Computed values

Within DFT-PBEsol, Sn4CSi3 [Amm2] (+0.5% biaxial strain in the (001) plane) is found to have a DOS within ~0.2 eV of E_F of 0.116 states/eV per atom, an energy difference ΔE with respect to the unstrained lattice of 0.373 meV per atom and an average in-plane normal stress (+ tensile, − compressive) of 0.501 GPa.
RuS₂Sc₆ [P-62m] was studied in DFT-r2SCAN, where its volume per atom equals 19 Å3/atom.